DFT results

At the r²SCAN level, W5B4C3 in P-6m2 shows a TD-DFT reflectivity R at λ = 58.4 nm of 45.8 %, a TD-DFT reflectivity R at λ = 30.4 nm of 0.55 %, an inverse absorption coefficient α⁻¹ at 58.4 nm from time-dependent density functional theory of 5.2 nm and an inverse absorption coefficient α⁻¹ at 30.4 nm from time-dependent density functional theory of 18.7 nm.

According to r²SCAN, the molybdenum osmium boride MoOsB4 in Pmma has a TD-DFT reflectivity R at λ = 58.4 nm of 44.8 %, a TD-DFT reflectivity R at λ = 30.4 nm of 1.08 %, an inverse absorption coefficient α⁻¹ at 58.4 nm from time-dependent density functional theory of 5.6 nm and an inverse absorption coefficient α⁻¹ at 30.4 nm from time-dependent density functional theory of 18.0 nm.